First-principles data

formula & system & functional & remark & E$_{ads}$ (negative for stable adsorption) [eV] \\
\hline
isobutane adsorbed on α-cristobalite SiO2(101) with 4.9 single silanols per nm² & coverage 0.61 per nm², intact & ωB97M-V//r2SCAN+rVV10 & the same calculation in r2SCAN+rVV10 missed its lab check & -0.39 \\
BMe3 adsorbed on fluorinated monoclinic HfO2(-111), with 18.3 F per nm² & coverage 0.76 per nm², intact & rev-vdW-DF2//r2SCAN+rVV10 & not checked against measurements; the surface is metastable, as it has a lower form & -0.32 \\
Si(100)-(2×1) with one Cl on each dimer atom and adsorbed Br$_{2}$ & coverage 0.85 per nm², intact & ωB97M-V//r2SCAN+rVV10 & not checked against measurements & -0.22 \\
(2,4-dimethylpentadienyl)(ethylcyclopentadienyl)ruthenium adsorbed on hydroxylated α-Al2O3(0001), with 15.3 bridging OH per nm² & coverage 0.73 per nm², intact & rev-vdW-DF2//r2SCAN+rVV10 & not checked against measurements & -0.88 \\